compound	symmetry	system	method	remark	result
cubic diamond (carbon)	-	complex of a substitutional arsenic dopant and a substitutional nitrogen dopant, most stable geometry for each charge state	HSE06	-	hydrostatic strain-induced shift in formation energy for charge state q = +1 at ΔV/V = -1.5%, with EF at the valence band maximum 546 meV; hydrostatic strain-induced shift in formation energy for charge state q = +1 at ΔV/V = +1.5%, with EF at the valence band maximum -533 meV; formation energy shift for q = +1 at EF = EV under -2% in-plane biaxial strain on (001), energetically preferred orientation 1215 meV; formation energy shift for q = +1 at EF = EV under +2% in-plane biaxial strain on (001), energetically preferred orientation -1094 meV; E_form(ε = -1%) − E_form(ε = 0), uniaxial σ ∥ [110], q = +1, EF = EV, lowest-energy orientation 298 meV; E_form(ε = +1%) − E_form(ε = 0), uniaxial σ ∥ [110], q = +1, EF = EV, lowest-energy orientation -369 meV
diamond cubic Si	Fd-3m	Zn on Si's site next to a vacancy of Si, in its lowest form at each charge	HSE06	-	ΔEf (q = 0) at a hydrostatic volume change ΔV/V0 = -1.5% -231 meV; ΔEf (q = 0) at a hydrostatic volume change ΔV/V0 = +1.5% 204 meV; E_f(ε) − E_f(0) for charge state q = 0, biaxial strain ε = -2% in the (001) plane, most favorable orientation -444 meV; E_f(ε) − E_f(0) for charge state q = 0, biaxial strain ε = +2% in the (001) plane, most favorable orientation 286 meV; formation energy at -1% strain under [110] uniaxial stress relative to the unstrained crystal, charge state 0, energetically most favourable orientation -132 meV; formation energy at +1% strain under [110] uniaxial stress relative to the unstrained crystal, charge state 0, energetically most favourable orientation 35 meV
wurtzite aluminium nitride	P6₃mc	complex of boron substituting for aluminum and magnesium substituting for aluminum, most stable geometry for each charge state	HSE06	not checked against measurements	hydrostatic strain-induced shift in formation energy for charge state q = -1 at ΔV/V = -1.5%, with EF at the valence band maximum -110 meV; hydrostatic strain-induced shift in formation energy for charge state q = -1 at ΔV/V = +1.5%, with EF at the valence band maximum 102 meV; change in defect formation energy at -2% biaxial strain in the (001) plane for charge state -1, with the Fermi level at the VBM -18 meV; change in defect formation energy at +2% biaxial strain in the (001) plane for charge state -1, with the Fermi level at the VBM -52 meV; E_form(ε = -1%) − E_form(ε = 0), uniaxial σ ∥ [100], q = -1, EF = EV, lowest-energy orientation -6 meV; E_form(ε = +1%) − E_form(ε = 0), uniaxial σ ∥ [100], q = -1, EF = EV, lowest-energy orientation -23 meV
monoclinic hafnium(IV) oxide	-	copper interstitial, most stable geometry for each charge state	HSE06	not checked against measurements	hydrostatic strain-induced shift in formation energy for charge state q = -1 at ΔV/V = -1.5%, with EF at the valence band maximum 223 meV; hydrostatic strain-induced shift in formation energy for charge state q = -1 at ΔV/V = +1.5%, with EF at the valence band maximum -196 meV; change in defect formation energy at -2% biaxial strain in the (001) plane for charge state -1, with the Fermi level at the VBM 493 meV; change in defect formation energy at +2% biaxial strain in the (001) plane for charge state -1, with the Fermi level at the VBM -389 meV; strain-induced shift in formation energy for charge state q = -1 with EF at the valence band maximum, uniaxial stress along [100], ε = -1% 137 meV; strain-induced shift in formation energy for charge state q = -1 with EF at the valence band maximum, uniaxial stress along [100], ε = +1% -133 meV
beta-carborundum	-	fluorine substituting for carbon, most stable geometry for each charge state	HSE06	not checked against measurements	hydrostatic strain-induced shift in formation energy for charge state q = +2 at ΔV/V = -1.5%, with EF at the valence band maximum 108 meV; hydrostatic strain-induced shift in formation energy for charge state q = +2 at ΔV/V = +1.5%, with EF at the valence band maximum -112 meV; formation energy shift for q = +2 at EF = EV under +2% in-plane biaxial strain on (001), energetically preferred orientation 56 meV; E_form(ε = +1%) − E_form(ε = 0), uniaxial σ ∥ [110], q = +2, EF = EV, lowest-energy orientation 22 meV